First-principles data

compound, symmetry, system, method, remark, result
monoclinic Ag₂Cu₃Al₅, Cm, -, DFT-LDA, doubtful: it includes the strain energy of another functional's geometry, E_f -0.16 eV/atom
rhodium(III) oxide(II), -, "(010)-oriented surface, 5.2 Å thick film", PET-OMat-S (machine-learned potential), -, surface formation energy 1.36 J/m²
trigonal SbTeBr, P3m1, -, SCAN+rVV10, -, V/N 33.0 Å³ per atom
Si3GeC2, Cmc21, -, HSE, -, E_f 0.07 eV/atom
wurtzite-derived beryllium silicon nitride, -, "Cl_N (site 1 of 2), 3.12% Cl-doped", DD-r²SCANH, doubtful, computed largest gap near E_F 3.650 eV
tetragonal Y₂Rh₃GaGe₄, P4̄m2, "Pb_Ga, substituted fraction x = 1/4", HISS, -, density of electronic states g(E) within roughly 0.4 eV on either side of the Fermi level 0.319 states/eV per atom
orthorhombic Ca₂MnSe₃, Cmcm, "Ga_Mn, substituted fraction x = 1/6", HSE, -, computed largest gap near E_F 1.177 eV; computed E_gap (HOMO-LUMO) 0.795 eV; total magnetization of the cell 24 μB; largest local spin magnetic moment μ_spin 4.390 μB
β-selenium dioxide, -, "Fe_Se (site 2 of 2), substituted fraction x = 1/8", r²SCAN, doubtful: it includes the strain energy of another functional's geometry, substitution energy E_sub -0.53 eV
tetragonal Au₅Sn₄, I4/m, "(001)-oriented surface, 4.1 Å thick film", HSE, doubtful: it includes the strain energy of another functional's geometry, surface formation energy 0.62 J/m²
trigonal Ti₈In₂C₃N₃, P3̄m1, -, r²SCAN, -, E_f -1.27 eV/atom
Cs4Cl3Br, Cmmm, "I substituting for Cl (site 2 of 2), 1 in 12", MACE-MPA-0 (machine-learned potential), -, substitution energy E_sub 0.83 eV
orthorhombic MgCdS₂, Pna2₁, "(010)-oriented surface, 4.1 Å thick film", HSE, -, surface formation energy 0.41 J/m²
trigonal Ca₃Pd₂Ga₃Ge, P31m, -, HSE, -, density of electronic states g(E) within roughly 0.4 eV on either side of the Fermi level 0.309 states/eV per atom
orthorhombic IrCoRhAl₄, Amm2, -, GGA-PBEsol, -, polycrystalline longitudinal sound velocity 6.120 km/s; transverse sound velocity v_t of the polycrystalline aggregate 3.339 km/s; Debye temperature Θ_D from the average sound velocity 459.6 K
rhombohedral Ti₂Pt₂GeSi, R3m, -, GGA-PBEsol, -, bulk modulus B_0 173 GPa
monoclinic Li₂YBiTe₄, P2/m, "Ti_Bi, substituted fraction x = 1/4", HSE, -, computed largest gap near E_F 1.623 eV; computed E_gap (HOMO-LUMO) 1.623 eV; total magnetization of the cell 1 μB; largest local spin magnetic moment μ_spin 0.991 μB
Mg₃PtPd, -, "(001)-oriented film, thickness ≈ 9 Å, indexed as {110} in the underlying tetragonal cell", GGA-PBEsol, -, density of electronic states g(E) within roughly 0.2 eV on either side of the Fermi level 0.382 states/eV per atom
orthorhombic SrMg₄Ga₂, Cmmm, -, r²SCAN, -, lattice parameter a 4.557 angstrom; cell length b 16.00 angstrom; lattice parameter c 4.556 angstrom
tetragonal BaAg₂In₂, P4/nmm, "(100)-oriented surface, 7.2 Å thick film", r²SCAN, -, density of electronic states g(E) within roughly 0.2 eV on either side of the Fermi level 0.702 states/eV per atom
ZnAlGaSiAs4, I-4, -, SevenNet-0+D3(BJ) (machine-learned potential), -, V/N 22.3 Å³ per atom
rhombohedral Ge₇C, R3m, "neutral V_C, in-plane strain: -1.6% biaxial, plane: (111), cell size: 32 atoms, μ_Ge at the Ge-rich limit", DFT-LDA, doubtful: it includes the strain energy of another functional's geometry, formation energy E_f 2.26 eV
fluorite-type CoSi2, Fm-3m, -, HSEsol, -, computed E_gap 0.00 eV
orthorhombic Pd₃PtCu₂Al₂, Fmm2, -, r²SCAN, -, E_f -0.65 eV/atom
orthorhombic uranium borocarbide (UBC), Cmcm, "(100)-oriented surface, 7.2 Å thick film", r²SCAN, -, ⟨d_NN⟩ 1.810 angstrom; separation of the film's two opposite outermost atomic planes 5.204 angstrom; closest atom–atom distance 1.579 angstrom